{"formula": "Fe-Co-Pt-Ni compound FeCoPtNi", "sg": "Pmmm, no. 47", "case": "+1.2% (010) biaxial strain", "xc": "PET-OMat-S (machine-learned potential)", "energy relative to the unstrained cell [meV/atom]": 2.331, "mean in-plane stress, positive in tension [GPa]": 2.478}
{"formula": "InAl2N3", "sg": "P63mc", "case": "+3.38% shear strain between [1-100] and [0001]", "xc": "GGA-PBEsol", "energy relative to the unstrained cell [meV/atom]": 3.057, "shear stress [GPa]": 2.402}
{"formula": "Y2CdP2Br2", "sg": "R3m", "case": "+0.75% biaxial strain in the (0001) plane", "xc": "r²SCAN", "energy relative to the unstrained cell [meV/atom]": 0.831, "mean in-plane stress, positive in tension [GPa]": 0.671}
{"formula": "In2AlGaAs4", "sg": "Pm", "case": "+1.5% uniaxial strain along [100], other dimensions held", "xc": "SevenNet-l3i5 (machine-learned potential)", "energy relative to the unstrained cell [meV/atom]": 1.645, "uniaxial stress, positive in tension [GPa]": 1.319}
{"formula": "orthorhombic indium monosulfide", "case": "sheared by +4.5% between the [100] and [001] axes", "xc": "SevenNet-0 (machine-learned potential)", "remark": "doubtful: it relaxed to a cell whose proportions differ from the given one's by over 8%", "energy relative to the unstrained cell [meV/atom]": 1.636, "shear stress [GPa]": 0.444}
{"formula": "potassium niobium selenide (KNbSe2)", "sg": "P63/mmc, no. 194", "case": "-3% (0001) biaxial strain", "xc": "GGA-PBEsol", "energy relative to the unstrained cell [meV/atom]": 19.74, "mean in-plane stress, positive in tension [GPa]": -4.737}
{"formula": "rhombohedral barium titanium oxide", "case": "+3% (0001) biaxial strain", "xc": "PET-MAD-S 1.6+D3(BJ) (machine-learned potential)", "energy relative to the unstrained cell [meV/atom]": 20.55, "mean in-plane stress, positive in tension [GPa]": 7.942}
{"formula": "CoMgGeO4", "sg": "Imma, no. 74", "case": "+1% (010) biaxial strain, out-of-plane dimension fixed", "xc": "MACE-MPA-0 (machine-learned potential)", "energy relative to the unstrained cell [meV/atom]": 2.359, "mean in-plane stress, positive in tension [GPa]": 3.467}
{"formula": "ordered Ge0.25Si0.75", "sg": "P3m1, no. 156", "case": "-1.6% [0001] uniaxial strain", "xc": "GGA-PBE", "energy relative to the unstrained cell [meV/atom]": 3.194, "uniaxial stress, positive in tension [GPa]": -3.022}
{"formula": "potassium aluminum molybdate", "sg": "P-3m1, no. 164", "case": "+2.4% (0001) biaxial strain", "xc": "PET-OMat-S (machine-learned potential)", "energy relative to the unstrained cell [meV/atom]": 9.064, "mean in-plane stress, positive in tension [GPa]": 3.569}
{"formula": "titanium molybdenum nitride (TiMo3N4)", "sg": "P-6m2, no. 187", "case": "uniaxially strained by +1.6% along [11-20], zero transverse strain", "xc": "MACE-MPA-0 (machine-learned potential)", "energy relative to the unstrained cell [meV/atom]": 4.522, "uniaxial stress, positive in tension [GPa]": 8.973}
{"formula": "MnFe2Co", "sg": "R-3m", "case": "+2% uniaxial strain along [11-20], other dimensions held", "xc": "MEAM (force field)", "energy relative to the unstrained cell [meV/atom]": 3.604, "uniaxial stress, positive in tension [GPa]": 4.763}
{"formula": "Ge7Si5", "sg": "Cm, no. 8", "case": "-3.6% (001) biaxial strain", "xc": "PET-OMat-S (machine-learned potential)", "energy relative to the unstrained cell [meV/atom]": 27.65, "mean in-plane stress, positive in tension [GPa]": -5.737}
{"formula": "ordered Ge2.5Si0.5N4", "sg": "F-43m, no. 216", "case": "+1% [001] uniaxial strain", "xc": "PET-MAD-S 1.6 (machine-learned potential)", "energy relative to the unstrained cell [meV/atom]": 0.934, "uniaxial stress, positive in tension [GPa]": 3.108}
{"formula": "scandium lead tantalum oxide (ScPb2TaO6)", "sg": "Amm2, no. 38", "case": "-1% (001) biaxial strain", "xc": "GGA-PBE", "energy relative to the unstrained cell [meV/atom]": 2.232, "mean in-plane stress, positive in tension [GPa]": -2.550}
{"formula": "wurtzite beryllium telluride", "sg": "P63mc, no. 186", "case": "-0.75% (0001) biaxial strain", "xc": "PET-MAD-S 1.6 (machine-learned potential)", "energy relative to the unstrained cell [meV/atom]": 1.081, "mean in-plane stress, positive in tension [GPa]": -1.031}